- MgGa4 (Imma, #74): r²SCAN plasma frequency 8.78 eV, rms Fermi velocity 12.1 ×10⁵ m/s, resistivity times mean free path 8.10 ×10⁻¹⁶ Ω m², lowest plasma frequency 8.68 eV, highest plasma frequency 8.88 eV, resistivity times mean free path along best axis 7.87 ×10⁻¹⁶ Ω m²
- Hf2Zr3Al (Pmc21, #26): r²SCAN plasma frequency 2.24 eV, rms Fermi velocity 2.04 ×10⁵ m/s, resistivity times mean free path 21.4 ×10⁻¹⁶ Ω m², lowest plasma frequency 2.02 eV, highest plasma frequency 2.61 eV, resistivity times mean free path along best axis 16.2 ×10⁻¹⁶ Ω m²
- NiPd8Au2 (P-1, #2): r²SCAN plasma frequency 4.54 eV, rms Fermi velocity 3.79 ×10⁵ m/s, resistivity times mean free path 12.2 ×10⁻¹⁶ Ω m², lowest plasma frequency 4.37 eV, highest plasma frequency 4.71 eV, resistivity times mean free path along best axis 11.2 ×10⁻¹⁶ Ω m²
- Ca3Pt2In3 (P-62m, #189): r²SCAN plasma frequency 4.42 eV, rms Fermi velocity 5.40 ×10⁵ m/s, resistivity times mean free path 16.8 ×10⁻¹⁶ Ω m², lowest plasma frequency 3.97 eV, highest plasma frequency 5.21 eV, resistivity times mean free path along best axis 12.1 ×10⁻¹⁶ Ω m²
- La2FeCuC (P4/mmm): r²SCAN plasma frequency 2.38 eV, rms Fermi velocity 2.86 ×10⁵ m/s, resistivity times mean free path 28.2 ×10⁻¹⁶ Ω m², lowest plasma frequency 2.37 eV, highest plasma frequency 2.40 eV, resistivity times mean free path along best axis 26.2 ×10⁻¹⁶ Ω m²
- Hf2CuAu (P4mm): r²SCAN plasma frequency 4.46 eV, rms Fermi velocity 5.04 ×10⁵ m/s, resistivity times mean free path 13.2 ×10⁻¹⁶ Ω m², lowest plasma frequency 3.71 eV, highest plasma frequency 4.79 eV, resistivity times mean free path along best axis 11.4 ×10⁻¹⁶ Ω m²
- Nb2PtSn (P4/mmm, #123): r²SCAN plasma frequency 4.95 eV, rms Fermi velocity 5.00 ×10⁵ m/s, resistivity times mean free path 10.9 ×10⁻¹⁶ Ω m², lowest plasma frequency 3.51 eV, highest plasma frequency 5.54 eV, resistivity times mean free path along best axis 8.83 ×10⁻¹⁶ Ω m²
- RhGa2 (Pnma, #62): r²SCAN plasma frequency 4.63 eV, rms Fermi velocity 8.39 ×10⁵ m/s, resistivity times mean free path 19.6 ×10⁻¹⁶ Ω m², lowest plasma frequency 3.01 eV, highest plasma frequency 6.59 eV, resistivity times mean free path along best axis 9.67 ×10⁻¹⁶ Ω m²
- CaY2Te3 (P-3m1, #164): r²SCAN+rVV10 plasma frequency 3.11 eV, rms Fermi velocity 5.19 ×10⁵ m/s, resistivity times mean free path 30.0 ×10⁻¹⁶ Ω m², lowest plasma frequency 1.49 eV, highest plasma frequency 3.67 eV, resistivity times mean free path along best axis 22.1 ×10⁻¹⁶ Ω m²
- CaLa3S4 (Cmmm): r²SCAN plasma frequency 3.96 eV, rms Fermi velocity 5.85 ×10⁵ m/s, resistivity times mean free path 19.2 ×10⁻¹⁶ Ω m², lowest plasma frequency 3.76 eV, highest plasma frequency 4.28 eV, resistivity times mean free path along best axis 17.3 ×10⁻¹⁶ Ω m²
- SrY6OsBr12 (R-3, #148): r²SCAN+rVV10 plasma frequency 0.70 eV, rms Fermi velocity 1.82 ×10⁵ m/s, resistivity times mean free path 189 ×10⁻¹⁶ Ω m², lowest plasma frequency 0.49 eV, highest plasma frequency 0.78 eV, resistivity times mean free path along best axis 153 ×10⁻¹⁶ Ω m²
- Sr4Au7Sn9 (P-4m2, #115): r²SCAN plasma frequency 3.82 eV, rms Fermi velocity 6.25 ×10⁵ m/s, resistivity times mean free path 22.9 ×10⁻¹⁶ Ω m², lowest plasma frequency 1.95 eV, highest plasma frequency 4.47 eV, resistivity times mean free path along best axis 16.9 ×10⁻¹⁶ Ω m²
- Ca3PtSn3Ge2 (P-62m, #189): r²SCAN plasma frequency 4.08 eV, rms Fermi velocity 6.49 ×10⁵ m/s, resistivity times mean free path 20.7 ×10⁻¹⁶ Ω m², lowest plasma frequency 3.10 eV, highest plasma frequency 4.48 eV, resistivity times mean free path along best axis 17.7 ×10⁻¹⁶ Ω m²
- Rh3B2 (Fdd2): r²SCAN plasma frequency 4.90 eV, rms Fermi velocity 4.82 ×10⁵ m/s, resistivity times mean free path 10.4 ×10⁻¹⁶ Ω m², lowest plasma frequency 4.20 eV, highest plasma frequency 5.39 eV, resistivity times mean free path along best axis 9.59 ×10⁻¹⁶ Ω m²
- SrZn5Ga7 (Imm2, #44): r²SCAN plasma frequency 6.30 eV, rms Fermi velocity 9.41 ×10⁵ m/s, resistivity times mean free path 12.5 ×10⁻¹⁶ Ω m², lowest plasma frequency 6.08 eV, highest plasma frequency 6.50 eV, resistivity times mean free path along best axis 11.6 ×10⁻¹⁶ Ω m²
- VMo2B2 (P4/mbm, #127): r²SCAN plasma frequency 4.47 eV, rms Fermi velocity 4.06 ×10⁵ m/s, resistivity times mean free path 11.4 ×10⁻¹⁶ Ω m², lowest plasma frequency 3.39 eV, highest plasma frequency 4.92 eV, resistivity times mean free path along best axis 9.88 ×10⁻¹⁶ Ω m²
- Ba2Ta15O32 (R-3): r²SCAN plasma frequency 0.59 eV, rms Fermi velocity 0.79 ×10⁵ m/s, resistivity times mean free path 120 ×10⁻¹⁶ Ω m², lowest plasma frequency 0.58 eV, highest plasma frequency 0.59 eV, resistivity times mean free path along best axis 120 ×10⁻¹⁶ Ω m²
- SrAl2Sn2 (P-3m1, #164): r²SCAN plasma frequency 1.80 eV, rms Fermi velocity 5.14 ×10⁵ m/s, resistivity times mean free path 83.6 ×10⁻¹⁶ Ω m², lowest plasma frequency 1.20 eV, highest plasma frequency 2.04 eV, resistivity times mean free path along best axis 68.1 ×10⁻¹⁶ Ω m²
- Y12Cu6Sn (Im-3, #204): r²SCAN plasma frequency 1.65 eV, rms Fermi velocity 1.88 ×10⁵ m/s, resistivity times mean free path 38.4 ×10⁻¹⁶ Ω m²
- Cu3CrSe4 (I-42m, #121): r²SCAN plasma frequency 2.18 eV, rms Fermi velocity 2.80 ×10⁵ m/s, resistivity times mean free path 31.2 ×10⁻¹⁶ Ω m², lowest plasma frequency 1.66 eV, highest plasma frequency 2.40 eV, resistivity times mean free path along best axis 26.4 ×10⁻¹⁶ Ω m²
- Mg2Pd3Cu (P-3m1, #164): r²SCAN plasma frequency 4.73 eV, rms Fermi velocity 6.17 ×10⁵ m/s, resistivity times mean free path 16.1 ×10⁻¹⁶ Ω m², lowest plasma frequency 3.88 eV, highest plasma frequency 5.10 eV, resistivity times mean free path along best axis 14.4 ×10⁻¹⁶ Ω m²
- Y6Ga2S (P21/c): r²SCAN plasma frequency 1.24 eV, rms Fermi velocity 2.01 ×10⁵ m/s, resistivity times mean free path 71.4 ×10⁻¹⁶ Ω m², lowest plasma frequency 0.99 eV, highest plasma frequency 1.42 eV, resistivity times mean free path along best axis 58.2 ×10⁻¹⁶ Ω m²
- Pt12In3Sb (P4/mmm, #123): r²SCAN plasma frequency 2.51 eV, rms Fermi velocity 2.66 ×10⁵ m/s, resistivity times mean free path 22.6 ×10⁻¹⁶ Ω m², lowest plasma frequency 1.74 eV, highest plasma frequency 2.81 eV, resistivity times mean free path along best axis 18.5 ×10⁻¹⁶ Ω m²
- Y2AuB2 (Cmmm, #65): r²SCAN plasma frequency 5.42 eV, rms Fermi velocity 5.50 ×10⁵ m/s, resistivity times mean free path 10.1 ×10⁻¹⁶ Ω m², lowest plasma frequency 4.21 eV, highest plasma frequency 6.92 eV, resistivity times mean free path along best axis 6.44 ×10⁻¹⁶ Ω m²